DFT results

PBEsol+DMFT run on Co2NiCu5 [#25], neutral Co-on-Cu antisite defect (site 4 of 5), 32 atoms/cell finished: largest persistent d-electron local moment in the paramagnet = 1.159 Bohr magnetons, maximum short-time (τ = 0) d-shell moment = 1.667 Bohr magnetons
PBEsol+DMFT run on V6IrGa [#200], neutral Ga monovacancy, 32 atoms/cell finished: largest persistent d-electron local moment in the paramagnet = 0.250 Bohr magnetons, maximum short-time (τ = 0) d-shell moment = 1.911 Bohr magnetons
PBEsol+DMFT run on (10-10)-oriented Mn6Ge2P surface [#189], 16.4 Å slab finished: largest persistent d-electron local moment in the paramagnet = 3.498 Bohr magnetons, maximum short-time (τ = 0) d-shell moment = 3.647 Bohr magnetons
PBEsol+DMFT run on WMo2VSe8 [#156] finished: largest persistent d-electron local moment in the paramagnet = 0.588 Bohr magnetons, maximum short-time (τ = 0) d-shell moment = 1.878 Bohr magnetons
PBEsol+DMFT run on Co2In2SnSb [#8] finished: largest persistent d-electron local moment in the paramagnet = 0.226 Bohr magnetons, maximum short-time (τ = 0) d-shell moment = 1.360 Bohr magnetons, ratio of the quasiparticle effective mass to the band mass = 1.337
PBEsol+DMFT run on TiNb3C2N2 [#139] finished: largest persistent d-electron local moment in the paramagnet = 0.108 Bohr magnetons, maximum short-time (τ = 0) d-shell moment = 1.635 Bohr magnetons
PBEsol+DMFT run on BaCuCrAs2 [#119], neutral Cr-on-As antisite defect, 25 atoms/cell finished: largest persistent d-electron local moment in the paramagnet = 4.576 Bohr magnetons, maximum short-time (τ = 0) d-shell moment = 4.627 Bohr magnetons
PBEsol+DMFT run on TiMoCo3Pt3 [#115] finished: largest persistent d-electron local moment in the paramagnet = 0.991 Bohr magnetons, maximum short-time (τ = 0) d-shell moment = 1.790 Bohr magnetons, ratio of the quasiparticle effective mass to the band mass = 1.946
PBEsol+DMFT run on MgSc3Fe2 [P4/mmm] finished: largest persistent d-electron local moment in the paramagnet = 0.403 Bohr magnetons, maximum short-time (τ = 0) d-shell moment = 1.721 Bohr magnetons, ratio of the quasiparticle effective mass to the band mass = 1.343
PBEsol+DMFT run on MnNiS4 [C2/m] finished: largest persistent d-electron local moment in the paramagnet = 2.672 Bohr magnetons, maximum short-time (τ = 0) d-shell moment = 3.004 Bohr magnetons
PBEsol+DMFT run on La2ZnCrO6 [#148] finished: largest persistent d-electron local moment in the paramagnet = 1.954 Bohr magnetons, maximum short-time (τ = 0) d-shell moment = 2.296 Bohr magnetons
PBEsol+DMFT run on TiNbO4 [Pmma] finished: largest persistent d-electron local moment in the paramagnet = 0.495 Bohr magnetons, maximum short-time (τ = 0) d-shell moment = 1.500 Bohr magnetons
PBEsol+DMFT run on MnHgC4N4S4 [#82] finished: largest persistent d-electron local moment in the paramagnet = 4.709 Bohr magnetons, maximum short-time (τ = 0) d-shell moment = 4.740 Bohr magnetons
PBEsol+DMFT run on marcasite FeS2 finished: largest persistent d-electron local moment in the paramagnet = 0.032 Bohr magnetons, maximum short-time (τ = 0) d-shell moment = 1.420 Bohr magnetons
PBEsol+DMFT run on MnPdS2 [#166] finished: largest persistent d-electron local moment in the paramagnet = 3.074 Bohr magnetons, maximum short-time (τ = 0) d-shell moment = 3.344 Bohr magnetons
PBEsol+DMFT run on Cu3Nb2O8 [#2], Rh incorporated on the Nb sublattice, substitution level 1/4 (remark: not the ground state; doubtful: the run may have ended in a false, metastable or unconverged electronic or spin state) finished: largest persistent d-electron local moment in the paramagnet = 0.891 Bohr magnetons
PBEsol+DMFT run on HfVS2Se2 [#12] finished: largest persistent d-electron local moment in the paramagnet = 1.045 Bohr magnetons, maximum short-time (τ = 0) d-shell moment = 1.988 Bohr magnetons, ratio of the quasiparticle effective mass to the band mass = 1.950
PBEsol+DMFT run on CoTa2Se6 [#12] finished: largest persistent d-electron local moment in the paramagnet = 0.959 Bohr magnetons, maximum short-time (τ = 0) d-shell moment = 1.500 Bohr magnetons, ratio of the quasiparticle effective mass to the band mass = 3.238
PBEsol+DMFT run on Ta2NbP3 [R32], (10-10) surface, 4.9 Å film finished: largest persistent d-electron local moment in the paramagnet = 0.170 Bohr magnetons, maximum short-time (τ = 0) d-shell moment = 1.719 Bohr magnetons, ratio of the quasiparticle effective mass to the band mass = 1.044
PBEsol+DMFT run on Mg2NiCoSb2 [#72] finished: largest persistent d-electron local moment in the paramagnet = 0.590 Bohr magnetons, maximum short-time (τ = 0) d-shell moment = 1.415 Bohr magnetons, ratio of the quasiparticle effective mass to the band mass = 1.898
PBEsol+DMFT run on Heusler Co2MnGa [#225] finished: largest persistent d-electron local moment in the paramagnet = 3.294 Bohr magnetons, maximum short-time (τ = 0) d-shell moment = 3.506 Bohr magnetons
PBEsol+DMFT run on MgCuMn3O8 [#12], Sb incorporated on the Mn sublattice (site 1 of 2), substitution level 1/6 finished: largest persistent d-electron local moment in the paramagnet = 3.915 Bohr magnetons, maximum short-time (τ = 0) d-shell moment = 3.996 Bohr magnetons
PBEsol+DMFT run on Ir2Ni4GaSi [#115], As incorporated on the Si sublattice, substitution level 1/4 finished: largest persistent d-electron local moment in the paramagnet = 0.270 Bohr magnetons, maximum short-time (τ = 0) d-shell moment = 1.038 Bohr magnetons
PBEsol+DMFT run on stannite Cu2MnGeSe4, neutral Se-on-Ge antisite defect, 32 atoms/cell finished: largest persistent d-electron local moment in the paramagnet = 4.409 Bohr magnetons, maximum short-time (τ = 0) d-shell moment = 4.457 Bohr magnetons